DFT results

AgCdInS3 (space group Cm) was studied in PBEsol-1/2, where its PBEsol energy gap with the DFT-1/2 self-energy correction equals 1.73 eV.
Within PBEsol-1/2, strontium gallium nitride (Sr3Ga2N4) (space group Pnna) is found to have a PBEsol energy gap with the DFT-1/2 self-energy correction of 3.40 eV.